compound & symmetry & system & functional & remark & result & experiment \\
\hline
Ge1 Sb2 Se2 Te2 & R3m & ε_[11-20] = +2%, uniaxial & DFT-r2SCAN & doubtful: the k-points may have missed a band edge, or a crossing of bands & calculated band gap 0.15 eV & - \\
ordered Ba$_{0.5}$Sr$_{0.5}$ZrO$_3$ & Pmm2 & ε = +2.4% along [001], all other strain components zero & rigid-ion Morse (force field) & doubtful & strain energy 9.132 meV/atom; uniaxial normal stress (compression negative) 7.940 GPa & - \\
Y2TaNbO8 & P2 & at 12 GPa & DFT-PBE & - & m$_h$* (harmonic average over directions) 1.854 m₀ & - \\
ordered KTa$_{0.5}$Nb$_{0.5}$O$_3$ & Pmm2 & - & GW (G0W0 from PBE) & - & calculated band gap 3.11 eV & KTa0.5Nb0.5O3 (alloy): band gap = 3.6 eV \\
10H-zinc sulfide & - & ε = +3% along [11-20], all other strain components zero & DFT-PBEsol & - & strain energy 5.916 meV/atom; uniaxial normal stress (compression negative) 3.642 GPa & - \\
N11 Na3 V6 & P4bm & - & DFT-r2SCAN & - & m$_h$* (harmonic average over directions) 1.677 m₀ & - \\
O8 Ti3 V1 & Cm & - & mBJ & - & net magnetization 0.08 μB per atom & - \\
InAl3O6 & R3 & - & DFT-PBEsol & - & average volume per atom 9.5 Å^3/atom & - \\
alpha-quartz silica & - & ε_[1-100] = +1.5%, uniaxial & DFT-PBEsol & - & average lateral strain -0.138 % & - \\
Au2CuSn3 & C2/m & +2% uniaxial strain along [010] & DFT-PBE & - & average volume per atom 22.4 Å^3/atom & - \\
rutile titanium dioxide & P4$_2$/mnm & - & DFT-r2SCAN & - & total (electronic + ionic) dielectric constant 476.0 & static permittivity = 100 (rutile, 298 K) \\
Li2 O3 V1 & Cc & without spin polarization & DFT-PBE & - & energy relative to the solution obtained from ferromagnetic initial spins 128.6 meV per V atom & - \\
Mo1 Si6 W2 & C222 & +1.6% isotropic strain within the (100) plane & DFT-PBE & - & average volume per atom 14.0 Å^3/atom & - \\
Li2CdSnS4 & Pmn21 & +3% biaxial strain in the (010) plane & DFT-r2SCAN & - & first-shell Li bond distance (max.) 2.501 Å; strain along the (010) plane normal -2.772 % & - \\
Co1 Fe1 O4 & - & sheet & PBE+U & - & net magnetization 0.83 μB per atom & - \\
GeBiSbSe4 & I-4m2 & - & DFT-r2SCAN & - & average volume per atom 27.0 Å^3/atom & - \\
PtPd2NiSi4 & Pm & - & revPBE & - & density of states N(E) averaged over approximately E$_F$ ± 0.2 eV 0.278 states/eV per atom & - \\
C2 Ta1 Ti1 & R-3m & fixed ZrTaC$_2$ cell & DFT-PBE & - & average distance from each atom to its closest neighbor 2.277 Å; average of the 6 shortest interatomic distances from the Ti site 2.293 Å & - \\
ordered Ca$_{0.5}$Sr$_{0.5}$TiO$_3$ & Pmm2 & - & PBE0+D3(BJ) & - & calculated band gap 4.34 eV & - \\
C5 Si5 Sn1 V1 & Cm & - & PET-OMat-S (machine-learned potential) & - & heat of formation 0.20 eV/atom & - \\
B1 rubidium fluoride & - & -1% isotropic strain within the (110) plane & DFT-PBE & - & strain energy 0.678 meV/atom; average in-plane stress (tensile positive) -0.461 GPa & - \\
cubic rhenium trioxide & - & initial space group Im-3 & MACE-MPA-0 (machine-learned potential) & - & energy relative to the Pm-3m phase 0.00 meV/atom & - \\
Bi1 Hf1 K1 O6 Sr1 & F-43m & - & DFT-PBE & doubtful & m$_h$* (harmonic average over directions) 1.382 m₀ & - \\
VCoSi & F-43m & - & DFT-PBE & without LO-TO splitting & highest optical phonon frequency at Γ 358 1/cm & - \\